Calculated properties

optB88-vdW on rev-vdW-DF2 geometries gives an ordered monolayer of the thiol C11H24S (R-SH → RS* + ½ H2, R = undecyl) on bare Co(0001) (5.44 molecules per nm², 2 per cell) (remark: not checked against measurements; uncertain by about 0.2 μB) a change in the ferromagnetic slab's spin moment on coating of -0.5 μB per molecule.